With r2SCAN meta-GGA, we obtain for SnZnO2 in Pm a unit-cell parameter a of 4.722 angstrom, a b-axis length of 3.309 angstrom and a unit-cell parameter c of 7.641 angstrom. With DFT (PBEsol), we obtain for Pb substituting for Sn (3-fold site) in AgTlSn2Cl6 in P1 (1 in 6) a unit-cell parameter a of 6.803 angstrom, a b-axis length of 7.454 angstrom, a unit-cell parameter c of 7.438 angstrom, an avg. dopant–NN distance (3 neighbors) of 2.762 angstrom and a relative change in volume per atom of -0.048 %.